DFT results

CdGa2Ge2Te2Br2 in P-3m1 | r²SCAN+D4 | calculated minimum direct band gap: 0.86 eV
LuBeF$_{5}$ in C2/c | DFT-r2SCAN | mass per unit volume: 4.51 g/cm³ | energy above the convex hull of competing phases: 54 meV atom⁻¹ | cohesive energy (E$_{coh}$): 5.75 eV per atom
NOCl in Pnma | HSE06+D3 | calculated minimum direct band gap: 3.53 eV | mass per unit volume: 1.69 g/cm³ | energy above the convex hull of competing phases: 174 meV atom⁻¹
ScCoC$_{2}$ in P4/nmm | DFT-r2SCAN | atomic volume: 10.0 Å3/atom
Ca$_{2}$NH in R$\bar{3}$m, gap: HSE06, wavelength: 589, thickness: 500 | an independent-particle absorption spectrum (r²SCAN, shifted to HSE06's gap) | calculated energy of the absorption threshold above the fundamental gap: 0.29 eV | polarization anisotropy of the absorption onset: 0.06 eV | α(589 nm): 0.00 per μm | theoretical maximum solar cell efficiency for a film 500 nm thick: 2.6 % | refractive index at 589 nm: 2.29 | 589 nm birefringence: 0.104
BeAuScS$_{3}$ in P3m1, temperature: 300 | Boltzmann equation in PET-OMAD, on a structure that the potential relaxed and DFT didn't | wave-like tunneling fraction of κ$_{L}$ at 300 K from the Boltzmann transport equation with a machine learning potential: 3 % | 4-phonon scattering normalised by total scattering for heat-transporting modes at 300 K (phonon Boltzmann equation, MLFF): 8 % | thermal-conductivity-weighted median phonon mean free path at 300 K from the BTE with a machine-learning interatomic potential: 14.6 nm
PtGe2 in Fm-3m | anisotropic Eliashberg theory in PBEsol | anisotropic Eliashberg T$_{c}$: 2.4 K
Sr$_{2}$CaICl$_{5}$ in Pca2$_{1}$ | r²SCAN+rVV10 (remark: without LO-TO splitting) | top zone-centre optical mode: 267 cm^-1
Pd5Tl2Se2 in P4/mmm | r²SCAN+rVV10 | net spin moment: 0.00 μB/atom
Ta$_{2}$HS$_{4}$ in P$\bar{6}$m2 | r²SCAN+rVV10 | mass per unit volume: 6.82 g/cm³ | energy above the convex hull of competing phases: 2 meV atom⁻¹ | cohesive energy (E$_{coh}$): 5.57 eV per atom | density of states at the Fermi level: 0.26 per eV per atom
Cs3Zr4Se8 in R3m | PBEsol, from the Fermi surface | direction-averaged plasma frequency: 3.00 eV
SrPbMgS$_{4}$ in I$\bar{4}$ | DFT-r2SCAN | conduction-band density of states effective mass: 0.85 m_e | electron effective mass in the lightest direction: 0.80 m_e | m*$_{e}$ along the heaviest axis: 1.04 m_e | energy separation to the next conduction band at the CBM: 2.92 eV | hole DOS mass: 1.47 m_e | hole effective mass in the lightest direction: 1.04 m_e
CsTi$_{2}$Sb$_{2}$H in P4/mmm | DFT-PBEsol | ΔE$_{f}$: -0.48 eV per atom
Li2Sr2As2Te in R-3m, gap: own, wavelength: 589, thickness: 500 | PBE with independent particles and PBE's gap, at 589 nm | refractive index at 589 nm: 3.30 | 589 nm birefringence: 0.012
PtTeSe in P3m1 | phonons alone in PBEsol, at 300 K | electron mean free path at 300 K: 10.5 nm
Sc$_{2}$BeZn in Fm$\bar{3}$m | phonons alone in r²SCAN, at 300 K | electron λ$_{mfp}$ (300 K, r2SCAN): 4.7 nm
ThAu$_{2}$Ge$_{2}$ in I4/mmm | DFT-PBE | mass per unit volume: 12.29 g/cm³ | energy above the convex hull of competing phases: 38 meV atom⁻¹ | cohesive energy (E$_{coh}$): 4.42 eV per atom | density of states at the Fermi level: 0.43 per eV per atom
YZrSb in I4/mmm | DFT-r2SCAN | maximum local magnetic moment: 0.10 μB | magnetisation μ$_{0M}$: 0.06 T | unsigned degree of spin polarisation at E$_{F}$: 26 % | FM stabilisation energy against the most favourable competing order: 1 meV per magnetic atom
ScTaS$_{4}$ in P2 | DFT-r2SCAN | calculated band gap: 1.11 eV
KMgRhF$_{6}$ in Pnma | the Bethe-Salpeter equation (on r²SCAN's bands) | total oscillator strength of the first bright excitonic transition: 0.15 per nm³ | singlet–triplet energy gap ΔE$_{ST}$: 578.3 meV | f$_{osc}$ (first bright exciton, optimal polarization): 0.5 per nm³ | S$_{1}$ exciton binding energy (BSE): 3.286 eV | splitting between the lowest singlet and the lowest bright exciton: 2164 meV | splitting between the lowest singlet and the first non-dark singlet: 2067 meV
CaSiN$_{2}$ in Cc | r²SCAN+rVV10 | phonon energy at which the cumulative ionic screening reaches 90% of its total: 127 meV
KTe2O6 in C2/m | DFT-r2SCAN | calculated minimum direct band gap: 1.85 eV
PdAl in P2$_{1}$3 | DFT-r2SCAN | flat-surface solar absorptance: 43 % | LSPR quality factor −ε′/ε″ (λ = 633 nm): 0.21 | R at 633 nm: 56 % | visible light transmittance of a film 10 nm thick: 35 %
Ni3Ga3Si4 in Im-3m | DFT-r2SCAN | atomic volume: 13.5 Å3/atom